Calculations on an isolated pair of neutral Cr and Au atoms (lowest electronic state found, relative to the separate atoms) with scalar-relativistic ωB97M-V (remark: not checked against measurements) yield a pair interaction energy at an interatomic distance of 2.2 Å of -1.463 eV. Calculations on a freestanding 3.07 nm thick membrane with (111) surface orientation, made of scandium trialuminide (Al3Sc) (Pm-3m, #221) (thickness: 13 atomic layers, top-side adsorbate: ordered N at 3.5 atoms/nm², temperature: 300 K, transport direction: [10-1]) with DFT (r2SCAN) (remark: not checked against measurements) yield a Sharvin conductance per unit width of 14.0 G₀/nm, a specific ballistic conductance G_b/A of 0.354 ×10¹⁵ S/m², a bulk-normalized ballistic conductance per area of 0.619, a σ/σ_bulk (same constant τ) of 0.392 and a ballistic conductance normalised by that of the bare film for the same transport direction of 0.939. With rev-vdW-DF2, we obtain for AlCl2* -> AlCl* + Cl* on γ-TiAl(110) with Al termination (remark: this method puts whole depositions too far uphill) a reaction energy for separately adsorbed reactants and products of 0.24 eV. With PBE0-D4//rev-vdW-DF2, we obtain for solid scandium 2,4-pentanedionate (Sc(C5H7O2)3) (molecular crystal, space group Pbca, 8 formula units per primitive cell, hypothetical packing copied from the V analogue) (remark: the same calculation in rev-vdW-DF2 missed its lab check on differences between like compounds; melting and decomposition are ignored; this method overstates metal-organics' vapor pressures, on average over tenfold; a very soft mode may overstate the entropy and pressure) a log10 of the 25 °C saturation vapor pressure in Pa of -1.8, a log10 of the 75 °C saturation vapor pressure in Pa of 1.4, a log10 of the 125 °C saturation vapor pressure in Pa of 3.7, a log10 of the 175 °C saturation vapor pressure in Pa of 5.5 and a subl. temp. (VP = 1 mmHg) of 363 K. With r2SCAN-D4//ωB97X-D3(BJ), we obtain for ion-pair dissociation of gaseous Hf(SH) into Hf⁺ and SH⁻ by electron impact (remark: not checked against measurements; an atom's spin-orbit lowering may be too small; the neutral has a lower form) a 0 K thermochemical threshold energy of 8.17 eV. With DFT (r2SCAN), we obtain for Cu at the Ti position in anatase titania (most stable geometry for each charge state) (remark: not checked against measurements) a relaxation volume of the defect with charge -1, electron chemical potential at the VBM of -1.1 Å³ and a relaxation volume in charge state -1 with the Fermi level at the conduction band minimum of -0.5 Å³. Calculations on an interstitial C atom in low quartz (silicon dioxide) with r2SCAN with HSE06 band edges (remark: a lower state may be missing; an unsure finite-size correction; the carriers may be the host's own; a charge may not be stable; the host's gap may be too narrow) yield a trap level E_t − E_v (2+/4+) of 0.40 eV and a trap depth E_c − E_t (2+/4+) of 7.39 eV. Calculations on the gas-phase reaction BH3 → BH + H2 with CCSD(T)//ωB97M-V (remark: not checked against measurements) yield a Δ‡H at 298 K (one step) of 343.8 kJ mol⁻¹. With HSE06-D3//r2SCAN+rVV10, we obtain for tBuCOOH adsorbed on hydroxylated monoclinic HfO2(-111), with 2.3 terminal OH and 2.3 bridging OH per nm² (coverage 0.76 per nm², reacted: split into C5H9O2 (on Hf) and H (on O), 1 O-H bond opened) (remark: not checked against measurements; other products may be lower) a reactive adsorption energy relative to the gas-phase molecule (negative = exothermic) of -2.64 eV. With r2SCAN on r2SCAN+rVV10 geometries, we obtain for the reaction Si-O + NH3 → Si-NH2 + H-O of one molecule with one Si-O bond in BPSG (Si28B6P4O75 model, Si:B:P = 14:3:2) (minimum from a search over such bonds) (remark: the same calculation in r2SCAN+rVV10 missed its lab check on reaction energies; the glass is a bond-switching model) an energy of the product minus that of the free molecule plus the empty glass of -0.04 eV. Calculations on a Zn atom (bonded to 4 O; 3.95 Å from the defect) at interstitial H (charge -1; as H on metal; nearest metals In at 1.8 Å, Zn at 1.9 Å, In at 2.3 Å, Ga at 2.5 Å and Zn at 3.4 Å) in In-Ga-Zn oxide (amorphous, 5:1:3 metal atomic ratio) with HSE06 on r2SCAN geometries (remark: such values missed their lab check; a learned potential made the glass; usually not the lowest form at this charge) yield a zinc-67 quadrupolar coupling C_Q of 17.2 MHz. With RPBE//r2SCAN+rVV10, we obtain for the etch step (*Si)SiH2F + H2O(g) → *SiH + SiH2F(OH)(g) (H2O breaking the last Si-Si back bond) on Si(111), with one H on each top Si atom (1.15 nm² cell) (remark: not checked against measurements) an adsorption energy ΔE_ads of the unreacted species (more negative = more strongly bound) of 0.07 eV, a net energy change from isolated reactants to isolated products of -0.93 eV, a ΔE (separated reactants → adsorbed products) of -0.83 eV and a desorption energy E_des of the volatile product of -0.10 eV. With r2SCAN+rVV10//rev-vdW-DF2, we obtain for the reaction CCHCHCHCC* + O* → CCHCCHCC* + OH* on Ru(10-15) (remark: not checked against measurements) a reaction energy for separately adsorbed reactants and products of 0.85 eV. With DFT (r2SCAN), we obtain for a regular Si-Si bond near the interface of Si4O5N2 on Si(001) (0.1 Å into the amorphous Si4O5N2 from interface 2, total charge 0, reaction: Si-Si + HF → Si-F + H-Si) (remark: one path at one site in one model; not checked against measurements) an activation energy of the reverse reaction of 1.04 eV. With r2SCAN on r2SCAN+rVV10 geometries, we obtain for a slab model of the orthorhombic Pca21 ZrO2 (001) surface (free-standing, 6 cation layers) (polar axis along c, NH substituted for O, 2 per face per 27 Å² cell, face polarity as cut) (remark: not checked against measurements; the film left that phase as it relaxed, and what it became depends on the search; sensitive to the arrangement of H) an electron potential energy in vacuum outside the positive polar surface minus that outside the negative one of 0.00 eV. With r2SCAN + Boltzmann transport with a constant mean free path, we obtain for chalcopyrite TlCuSe2 (crystal structure from r2SCAN) (remark: this method missed its lab check; its Fermi surface is small, so slight doping could change this greatly; it has a gap, or nearly one, in some functional, so may be no metal) a low-field Hall coefficient R_0 for H ∥ a at T = 295 K of -524 ×10⁻¹⁰ m³/C, an ordinary weak-field Hall coefficient at 295 K with the field along the c axis (negative for electron-like carriers) of -2550 ×10⁻¹⁰ m³/C and an ordinary ⟨R_H⟩ (295 K, B → 0, orientation average) of -1200 ×10⁻¹⁰ m³/C.